First-principles data

According to r²SCAN+rVV10, Ni6ZnGa8 (R-3) (remark: doubtful: it includes the strain energy of another functional's geometry) has a formation enthalpy of -0.4 eV/atom.
According to r²SCAN, AgIn2MnS2Se2 (Fmm2) (remark: doubtful: it includes the strain energy of another functional's geometry) has a formation enthalpy of -0.6 eV/atom.
According to HSE06, HfZr2N (Cmc21) (remark: doubtful: it includes the strain energy of another functional's geometry) has a formation enthalpy of -1.0 eV/atom.
At the BEEF-vdW level, S2SeY4 (R-3m) (remark: doubtful: it includes the strain energy of another functional's geometry) shows a formation enthalpy of -1.7 eV/atom.
At the r²SCAN+SOC level, Ga2Pt7Sn (I4/mmm) (remark: doubtful: it includes the strain energy of another functional's geometry) shows a formation enthalpy of -0.4 eV/atom.
At the HSE06 level, ordered LiTe0.5S1.5 (P21/c) (remark: doubtful: it includes the strain energy of another functional's geometry) shows a formation enthalpy of -0.7 eV/atom.
According to vdW-DF-cx, CHfRu6Ti (F-43m) (remark: doubtful: it includes the strain energy of another functional's geometry) has a formation enthalpy of -0.3 eV/atom.
At the HSE06 level, Cs2KMg2Te4Tl (Cm) shows a formation enthalpy of -1.0 eV/atom.
According to SevenNet-0 (machine-learned potential), Ca2LaIr (Pnma) has a formation enthalpy of -0.4 eV/atom.
According to HSE06, AsSbSr3 (Pmmn) has a formation enthalpy of -1.2 eV/atom.
According to PET-OMat-S (machine-learned potential), Ag2Cd6SrZn2 (Amm2) has a formation enthalpy of -0.1 eV/atom.
At the LDA level, H6LiRb2Rh (P-3m1) (remark: doubtful: it includes the strain energy of another functional's geometry) shows a formation enthalpy of -0.5 eV/atom.